Computed values

amorphous Ga-Zn oxide (Ga:Zn = 1:5), metal with a share of the trapped electrons at interstitial H (charge -1; with two electrons trapped on metals)
functional: r²SCAN ΔSCF
remark: not checked against measurements; a learned potential made the glass; some sites may ionize in a larger cell; most sites include a lasting rearrangement of the glass; most sites are probably less stable than at charge +1
1σ width of the Ga 2p core-level shift (CLS) distribution for the 11 sites where that species is Ga: 0.27 eV